We ran r2SCAN+rVV10//rev-vdW-DF2 on the reaction SiH3Cl* → SiH3* + Cl* on Si-terminated tetragonal WSi2(112) precovered with 16.9 F per nm² (1.24 nm² cell) (remark: the same calculation in rev-vdW-DF2 missed its lab check on clean surfaces' barriers; the surface itself rearranges; the layer has a lower arrangement that the search missed; the layer rearranges into a higher form than its reference, and a lower one may exist; may include a further rebuilding of the surface) and found that its transition-state energy relative to the adsorbed reactant is 4.23 eV.

We ran rev-vdW-DF2 on Si2H6 adsorbed on Ru/Si-terminated CsCl-type RuSi(110) precovered with 6.2 CO per nm² (0.97 nm² cell) (remark: an adsorbate has partly split; an adsorbed state may be short-lived; it may split as it lands) and found that its shortest adsorbate-to-substrate Si–Ru bond distance is 2.45 angstrom, its d_min(Si_ads-Si_surf) is 2.63 angstrom, its shortest adsorbate-to-substrate H–Ru bond distance is 1.70 angstrom, its longest Si-H bond length in the adsorbate is 1.74 angstrom and its r(Si–Si) within the adsorbate is 2.68 angstrom.

When one impact of a neutral 25 eV Kr atom on monolayer WSe2 (incident along the normal, aimed at a point 0.1 Å from the highest W atom, on a line that passes 1.84 Å from Se at the top and 1.87 Å from Se at the top, slab at 0 K) is calculated with r2SCAN molecular dynamics (remark: one trajectory, not a mean), the kinetic energy of the retained atoms at the end of the 702 fs run is 7.32 eV, the potential-energy increase ΔE_p in the final frame, at 702 fs is 9.63 eV and the energy extracted by the damping forces emulating the rest of the solid over the whole 702 fs run is 3.97 eV.

We ran DFT-LDA on calcium and hafnium co-doped GaN, hexagonal BN-like polymorph with planarity enforced, 8.33% and 8.33% of cation sites respectively (clamped to the wurtzite phase's (0001) plane at +2% biaxial strain, one quasi-random Ga40Ca4Hf4N48 cell) (remark: not checked against measurements) and found that its total energy relative to the wurtzite-structure film is 335.6 meV per formula unit.

We ran LAK on r2SCAN geometries on cubic BN (F-43m) with Si/(Si+N) = 1.56% (1.3×10²¹ cm⁻³) (periodic array of neutral dopants, at the undoped r2SCAN lattice, site symmetry 3m, no spin-orbit coupling) (remark: not checked against measurements; another form is close in energy, and other methods may prefer it) and found that its scattering potential of the dopant for valence band holes (product of cell volume and r.m.s. matrix element, wave vector change 0.75 Å⁻¹, 0.30 eV from the band edge) is 16 eV Å³.

When a Zn atom (neighbours O at 1.93, 1.95 and 2.03 Å; H at 1.64 Å; nearest metal Zn at 2.58 Å; 1.64 Å from the defect) at interstitial H (charge -1; as H on metal; nearest metals Zn at 1.6 Å, Zn at 1.7 Å, Zn at 3.1 Å, Zn at 3.5 Å and Ga at 3.5 Å) in a-GaZnO (Ga:Zn = 1:5) is calculated with r2SCAN meta-GGA (remark: not checked against measurements; a learned potential made the glass; usually not the lowest form at this charge; includes a lasting rearrangement of the glass; without the cell's charged background, about 0.2 eV higher per unit of positive charge; with the core hole its sign may differ), the initial-state contribution to the Zn 1s binding energy shift from the average over Zn atoms in the defect-free film is 0.29 eV and the initial-state chemical shift of the Zn 1s XPS binding energy from the same atom's defect-free value is -0.36 eV.

We ran r2SCAN+rVV10 on a 6-cation-layer (0001) free-standing slab of La2O3 in the hexagonal P-3m1 phase (indexed on a 3.9 × 3.9 × 6.1 Å cell, 2×2 cell, bare, doped with 2 N for O and 1 O vacancy per 53 Å² cell, dopants in the second cation layer) (remark: not checked against measurements) and found that its ΔE_sol (reactant NH3, product H2O) is 4.080 eV per N and its vacuum-level offset of the doped film minus that of the undoped film (dopant-side face relative to the opposite face) is -0.47 eV.

When the reaction In(CH3)2* → InCH3* + CH3* (decomposition of an adsorbed fragment; the group's CH3 moves to a surface In atom that is three or more bonds from its site, and its In atom bonds to a surface N atom that is two bonds from its site) at two bonded surface atoms (In-H and N-In(CH3)2) on otherwise unpassivated InN(10-10) surface (1.61 nm² cell) is calculated with r2SCAN+rVV10 (remark: the surface rearranged as it relaxed), the transition-state interatomic distance of the C–In bond made in the reaction is 2.48 angstrom, the transition-state interatomic distance of the In–N bond made in the reaction is 2.23 angstrom, the transition-state interatomic distance of the In–C bond broken in the reaction is 2.39 angstrom and the lower bound on the TS imaginary frequency is 109 cm-1.

We ran RPBE on r2SCAN geometries on a Ti atom occupying a Rh lattice site in Al1 Rh1 in Pm-3m (remark: not checked against measurements) and found that its heat of solution of titanium (references: bulk Ti and bulk Rh) is 2.22 eV.

We ran r2SCAN+rVV10 on perovskite-type SrTiO3 in which barium replaces 1 of the strontium atoms and hafnium replaces 1 of the titanium atoms in 8 formula units (one quasi-random cell, stress-free, space group R3, pseudocubic axes a ≤ b ≤ c) (remark: this method missed its lab check; the cell is polar, so this may be a frozen ferroelectric's response; omits the quantum motion that keeps real SrTiO3 non-polar) and found that its soft-mode wavenumber along a is 158 cm-1, its soft phonon frequency for polarization along b is 158 cm-1, its c-axis soft-mode frequency is 158 cm-1, its soft-mode share of the a-axis lattice permittivity is 0.14, its soft-mode fraction of the ionic dielectric tensor component ε_ion,bb is 0.14 and its relative weight of the soft mode in the phonon part of the permittivity (E ∥ c) is 0.14.

We ran TASK on V_As + H near the Al2O3/In0.5Ga0.5As(001) interface with cation termination (7.9 Å into the In0.5Ga0.5As from interface 1, the upper cation-terminated (001) face of In0.5Ga0.5As against Al2O3) (remark: one site in one model; a metastable level in HSE06; the same calculation in HSE06 missed its lab check) and found that its +2/+1 trap level above the In0.5Ga0.5As valence band edge is 0.19 eV.

We ran B2GP-PLYP-D3(BJ)//ωB97X-D3(BJ) on the gas-phase dissociative electron attachment e⁻ + SbMe2(NiPr2) → SbMe2 + NiPr2⁻ (remark: not checked against measurements) and found that its E_th (thermochemical, 0 K) is 1.48 eV.

When a suspended 0.42 nm diameter [110]-oriented nanowire of Mo in Im-3m (4 atoms per repeat, 300 K, current along the wire) is calculated with PBEsol + non-self-consistent spin-orbit coupling on rescaled r2SCAN geometries (remark: not checked against measurements), the conductance in the ballistic limit is 4.01 G₀, the Sharvin conductance per unit area is 2.24 ×10¹⁵ S/m², the area-normalized ballistic conductance relative to bulk is 1.83 and the σ/σ_bulk in the constant relaxation time approximation with τ = τ_bulk is 1.47.

When wurtzite-structure Al0.67Sc0.33N containing 4.17 at.% calcium and 4.17 at.% hafnium relative to total cations (stress-free, one quasi-random Al28Sc16Hf2Ca2N48 cell, uniform polarization reversal through the layered hexagonal structure) is calculated with r2SCAN meta-GGA (remark: the same calculation in r2SCAN+rVV10 missed its lab check; real films switch at far lower fields), the forward-switching intrinsic E_c, from the steepest gradient of the energy–polarization path is 11.2 MV/cm and the backward intrinsic coercive field (maximum-slope estimate from the switching path) is 10.2 MV/cm.

When a shorted capacitor of tetragonal (P4mm) KNbO3 (001) between Ru-ended RuAl(001) electrodes (16 cation planes thick, ending in NbO2 below and KO above, CsCl-type RuAl strained to fit the film, abrupt single-domain model, polarized toward the top interface) is calculated with r2SCAN+rVV10 (remark: not checked against measurements; the electrode is strained by up to 5.8%), the out-of-plane strain at the film centre with respect to bulk constrained to the same in-plane lattice is -0.9 %.

When the gas-phase dissociative ionization e⁻ + Mg(EtCp)(OH) → Mg(EtCp) + OH⁺ + 2 e⁻ is calculated with r2SCAN-D4//ωB97X-D3(BJ) (remark: not checked against measurements), the E_th (thermochemical, 0 K) is 17.49 eV.